Al on Si's site near the interface of nitrided SiO2 on the polar faces of 4H-SiC, nitrided SiO₂/4H-SiC interface 1 (Si face, (0001)), 0.5 Å into the 4H-SiC by hybrid DFT (HSE06) (remark: one site in one model; this method missed its lab check) => thermodynamic transition level ε(0/-1) relative to the 4H-SiC valence band maximum 0.21 eV